{"compound": "reaction Rh(hfac)(CO)2(g) + 10 H2O(g) → Rh(s) + 7 CO2(g) + 15/2 H2(g) + 6 HF(g)", "system": "hfac: hexafluoroacetylacetonate", "method": "RPBE//rev-vdW-DF2", "remark": "this method missed its lab check, putting depositions too far uphill", "electronic reaction energy [eV]": -1.40, "reaction free energy with each gas at 1 bar (200 °C) [eV]": -8.50, "reaction free energy with each gas at 1 bar (300 °C) [eV]": -9.65, "reaction free energy with each gas at 1 bar (400 °C) [eV]": -10.82}
{"compound": "reaction Ir(MeCp)(chd)(g) + 27/2 O2(g) → Ir(s) + 12 CO2(g) + 9/2 H2(g) + 3 H2O(g)", "system": "chd: 1,3-cyclohexadiene", "method": "r²SCAN+rVV10//rev-vdW-DF2", "remark": "this method missed its lab check, putting depositions too far uphill", "electronic reaction energy [eV]": -54.37, "reaction free energy with each gas at 1 bar (200 °C) [eV]": -57.56, "reaction free energy with each gas at 1 bar (300 °C) [eV]": -58.14, "reaction free energy with each gas at 1 bar (400 °C) [eV]": -58.73}